{"formula": "tetragonal MoSi2 (2 1 1) surface", "sg": "I4/mmm, #139", "case": "outer planes as cut: Si/Si/Mo/Si at depths of 0.0/0.5/0.9/1.4 Å, axes: 3.2 × 3.2 × 7.9 Å", "xc": "r2SCAN+rVV10//rev-vdW-DF2", "remark": "not checked against measurements", "electron work function [eV]": 5.2, "expt.": "MoSi2 (I4/mmm): work function = 4.73 eV"}
{"formula": "gas-phase dissociative electron attachment e⁻ + Ir(Me-amd)2 → Ir(Me-amd) + Me-amd⁻", "case": "Me-amd: N,N'-dimethylacetamidinato", "xc": "B2GP-PLYP-D3(BJ)//ωB97X-D3(BJ)", "remark": "not checked against measurements", "thermochemical threshold at 0 K [eV]": 3.37}
{"formula": "amorphous-phase InGaZnO4", "case": "O atom (bonded to 1 In and 3 Zn; 3.30 Å from the defect) at interstitial H (charge -1; as a hydroxyl; nearest metals Ga at 2.4 Å, Zn at 2.6 Å, In at 2.8 Å, Ga at 3.1 Å and Zn at 3.3 Å)", "xc": "r2SCAN meta-GGA", "remark": "such values missed their lab check; a learned potential made the glass; metals trap two of the electrons, and in HSE06 such forms are almost never as stable as charge +1; includes a lasting rearrangement of the glass", "oxygen-17 quadrupolar coupling C_Q [MHz]": -1.75, "EFG tensor asymmetry": 0.57}
{"formula": "beta-N4Si3", "case": "carbon at the nitrogen position neighboring carbon at the silicon position, charge 0, Cs symmetry, atom: the defect's C nearest to N, with 3 N and 1 C as neighbours", "xc": "r2SCAN meta-GGA", "highest single-atom vibrational wavenumber with all other atoms frozen [1/cm]": 846, "single-atom vibrational frequency along the axis of intermediate stiffness with all other atoms frozen [1/cm]": 743, "Einstein wavenumber along the softest principal axis (all other atoms fixed) [1/cm]": 726}
{"formula": "Si dangling bond back-bonded to three Si atoms near the Al2O3/Si(001) interface", "case": "0.5 Å into the Si from interface 2, the lower (001) face of Si against Al2O3, total charge +1, reaction: Si-H + H in a bond of the channel → bare Si + H2", "xc": "HSE06 hybrid DFT", "remark": "one path at one site in one model; this method missed its lab check", "relative energy of the initial configuration (zero: isolated neutral dangling bond + gaseous H2 + hole at the top of the Si valence band) [eV]": -0.39, "energy of the transition state with respect to a lone neutral dangling bond, a free H2 molecule and a hole at the Si VBM [eV]": 0.45, "energy of the reaction end point, taking the isolated charge-neutral dangling bond plus H2(g) plus a hole at the silicon VBM as zero [eV]": -0.07}
{"formula": "hexagonal wurtzite Al0.67Sc0.33N with a cation-site Si fraction of 4.17% and an anion-site C fraction of 4.17%", "case": "stress-free, one quasi-random Al30Sc16Si2C2N46 cell", "xc": "r2SCAN+rVV10", "mass density [g/cc]": 3.393, "effective polar phonon frequency for E ⊥ c [1/cm]": 614, "effective IR-active phonon frequency for E ∥ c [1/cm]": 483}
{"formula": "bixbyite In2O3", "sg": "Ia-3", "case": "interstitial N, with the pure elements as reservoirs", "xc": "r2SCAN with HSE06 band edges", "remark": "a lower state may be missing; not checked against measurements", "defect formation enthalpy with the Fermi energy at midgap [eV]": 3.09, "ground-state defect charge for EF − EV = Eg/2 [e]": 2}
{"formula": "methylated silica glass (SiCOH) with three Si atoms per methyl group (simulation cell Si30C10O55H30)", "case": "one CO2 molecule", "xc": "transition-state theory on r2SCAN on r2SCAN+rVV10 geometries", "remark": "not checked against measurements; the glass is a bond-switching model; uncertain by an order of magnitude or more; a real film may be far more permeable; in some cells one of the path's saddles is unconfirmed, so the barrier may be too low", "log10 P (P in mol m⁻¹ s⁻¹ Pa⁻¹, dilute gas, 200 °C, median of 5 cells)": -21.1, "log10 P (P in mol m⁻¹ s⁻¹ Pa⁻¹, dilute gas, 400 °C, median of 5 cells)": -19.2}
{"formula": "GaN", "case": "rhodium at the gallium position, charge +2, no free-carrier scattering, 1e20 defects/cm³, averaged over directions", "xc": "HSE06 (partly with r2SCAN force constants) + T-matrix and Boltzmann transport", "remark": "the same calculation in r2SCAN missed its lab check on dopants that give free carriers; the defect's scattering is probably a little low; from a small supercell, whose images affect the defect strongly", "300 K lattice thermal conductivity with phonon MFPs boundary-limited to 20 nm [W/m-K]": 16.1, "300 K lattice thermal conductivity with phonon MFPs boundary-limited to 100 nm [W/m-K]": 34.4, "300 K lattice thermal conductivity with phonon MFPs boundary-limited to 1000 nm [W/m-K]": 69.5}
{"formula": "O-precovered Ru(0001) (0.25 ML, hcp sites, 2×2)", "case": "C atom (bonded to 3 H and C) of intact adsorbed EtOH, coverage 0.99 per nm²", "xc": "r2SCAN ΔSCF on r2SCAN+rVV10 geometries", "remark": "not checked against measurements; the hole is probably overscreened in this small cell", "core-level C 1s binding-energy shift (relative to C bonded to 3 H and C in gaseous EtOH, after adding the adsorbate-free surface's work function) [eV]": -0.48, "final-state (screening) part of the C 1s shift (relative to C bonded to 3 H and C in gaseous EtOH, after adding the adsorbate-free surface's work function) [eV]": -1.82}
{"formula": "gas-phase dissociative ionization e⁻ + CoCp(NH3) → CoCp⁺ + NH3 + 2 e⁻", "xc": "PBE0-D3(BJ)//ωB97X-D3(BJ)", "remark": "not checked against measurements", "thermochemical threshold at 0 K [eV]": 7.95}
{"formula": "a single Mo adatom on Co(0001) with Cr in a quarter of its top layer", "xc": "RPBE", "remark": "the same calculation in r2SCAN+rVV10 missed its lab check on metal adatoms; the added element's arrangement is assumed", "Eb of the adatom relative to the free atom (negative = bound) [eV]": -3.928}